compound	space group	functional	remark	magnetic moment [μB per atom]
Al₄Ba₆La₂O₁₅	Cc, no. 9	r2SCAN	-	0.00
Al₆MoTi	P4/mmm, no. 123	r2SCAN	-	0.00
FeCo6Al5	P4/mmm	r2SCAN	-	0.00
Sb₃Tb₄Te	Pm3̄m, no. 221	r2SCAN+rVV10	4f moments left out	0.00
As₈S₈Si₇V	P1, no. 1	r2SCAN+rVV10	the magnetic order is undecided	0.04
Hf₅Zn₃	P4/mmm, no. 123	r2SCAN	-	0.00
La4TeS3	P63/mmc	r2SCAN	-	0.00
Cu₃TiZn	Pnma, no. 62	r2SCAN	-	0.00
STlZr₃	Cmcm, no. 63	r2SCAN+rVV10	-	0.00
CoCu	P3m1, no. 156	r2SCAN	the magnetic order is undecided	0.91
bixbyite In2O3	Ia-3	r2SCAN+rVV10	-	0.00
rutile O₂Sn	P4₂/mnm, no. 136	r2SCAN+U	-	0.00
chalcopyrite As₂BeSi	-	r2SCAN+rVV10	-	0.00
Cu₂Sn	P6₃/mmc, no. 194	r2SCAN	-	0.00
LaOSbZn	P4/nmm, no. 129	r2SCAN	-	0.00
CaSn2As2	R-3m	r2SCAN+rVV10	-	0.00
CoGa₂O₄	Fd3̄m, no. 227	r2SCAN+U	-	0.00
GdSb₂Th	R3̄m, no. 166	r2SCAN+rVV10	-	0.00
Sc3InS6	I41/amd	r2SCAN+rVV10	-	0.00
Ba₃P₆Si₄	P2₁/m, no. 11	r2SCAN+rVV10	-	0.00
C₂Hf₃Zn	P6₃/mmc, no. 194	r2SCAN+rVV10	-	0.00
CoIr₂O₂₄Sr₇Ti₆	Cm, no. 8	r2SCAN	the magnetic order is undecided	0.03
Ca₂Cu	Pnma, no. 62	optB86b-vdW	-	0.00
AuHo₂In₃	P3m1, no. 156	r2SCAN	4f moments left out	0.00